4H-silicon carbide, manganese substitutional on silicon, 4H polytype, quasi-cubic Si site, q = +1, spin moment 2 μB, defect density 1e20 cm⁻³, without phonon-carrier scattering, isotropic average by HSE06 (partly with r²SCAN force constants) + T-matrix and Boltzmann transport (remark: the same calculation in r2SCAN missed its lab check on dopants that give free carriers; the defect's scattering is probably a little low; leaves out scattering by the defect's spin or reorientation; from a small supercell, whose images affect the defect strongly) -> κ_lat at 300 K with boundary scattering (L = 20 nm) 25.8 W/(m·K), κ_lat at 300 K with boundary scattering (L = 100 nm) 56.6 W/(m·K), κ_lat at 300 K with boundary scattering (L = 1000 nm) 113 W/(m·K)
monoclinic gallium(III) oxide, lithium in an interstitial position, charge state +1, free-carrier scattering neglected, directionally averaged by HSE06 (partly with r²SCAN force constants) + T-matrix and Boltzmann transport (remark: the same calculation in r2SCAN missed its lab check on dopants that give free carriers; the defect's scattering is probably a little low) -> phononic thermal conductivity at 300 K with 1 × 10¹⁷ defects per cubic centimeter 16.2 W/(m·K), phonon heat conductivity for 1 × 10¹⁸ defects per cubic centimetre at 300 K 16.2 W/(m·K), lattice thermal conductivity (LTC) with 1 × 10^19 defects/cm^3 at T = 300 K 16.0 W/(m·K), κL at 300 K with 1 × 10²⁰ defects/cm³ 14.5 W/(m·K), lattice thermal conductivity at 300 K for a defect concentration of 1 × 10²¹ cm⁻³ 9.64 W/(m·K)
indium gallium zinc oxide (R3m, no. 160), antimony substitutional on indium, ordered structure, charge state +2, phonon-carrier scattering neglected, defect concentration 1×10²⁰ cm⁻³, directionally averaged by PBEsol (partly with r²SCAN force constants) + T-matrix and Boltzmann transport (remark: the same calculation in r2SCAN missed its lab check on dopants that give free carriers; the real, disordered material conducts heat much less well) -> κ_lat at 300 K with the defects modeled as pure mass disorder 23.2 W/(m·K)
wurtzite aluminum nitride (P63mc, no. 186), cerium substitutional on aluminum, q = +1, n_def = 1 × 10²⁰ cm⁻³, no scattering by free carriers by PBEsol (partly with r²SCAN force constants) + T-matrix and Boltzmann transport (remark: the same calculation in r2SCAN missed its lab check on dopants that give free carriers; the defect's scattering is probably a little low) -> lattice thermal conductivity perpendicular to the c axis at 300 K 98.6 W/(m·K), κL ∥ c at 300 K 104 W/(m·K)
α-aluminum oxide (R-3c, no. 167), indium substitutional on aluminum, q = -2, In relaxed off-site, no electron–phonon scattering, defect density 1e20 cm⁻³, isotropic average by HSE06 (partly with r²SCAN force constants) + T-matrix and Boltzmann transport (remark: the same calculation in r2SCAN missed its lab check on dopants that give free carriers; the defect's scattering is probably a little low; may not be converged in the phonon mesh) -> LTC at 300 K with the defect modelled solely by changes in interatomic force constants 28.8 W/(m·K)
wurtzite gallium(III) nitride (P63mc, no. 186), arsenic substitutional on gallium, uncharged defects at 1E20/cm3, mean over crystal directions by PBEsol (partly with r²SCAN force constants) + T-matrix and Boltzmann transport (remark: the same calculation in r2SCAN missed its lab check) -> κ_lat at 300 K with the defects modeled as pure mass disorder 222 W/(m·K), LTC at 300 K with the defect modelled solely by changes in interatomic force constants 103 W/(m·K)